DFT results

Ca₂CuIn₈ (#123) | r²SCAN | absorption of a small sphere in water (400 to 700 nm): 11 μm²/μm³ | absorption of a small sphere in water (700 to 1350 nm): 2.3 μm²/μm³
YBi₂F₁₁ (#72) | r²SCAN | absorption of a small sphere in water (400 to 700 nm): 3.6 μm²/μm³ | absorption of a small sphere in water (700 to 1350 nm): 23 μm²/μm³
Ag₆SnBi (#25) | r²SCAN | absorption of a small sphere in water (400 to 700 nm): 14 μm²/μm³ | absorption of a small sphere in water (700 to 1350 nm): 3.9 μm²/μm³
CaMgPb (#62) | r²SCAN | absorption of a small sphere in water (400 to 700 nm): 9.3 μm²/μm³ | absorption of a small sphere in water (700 to 1350 nm): 1.2 μm²/μm³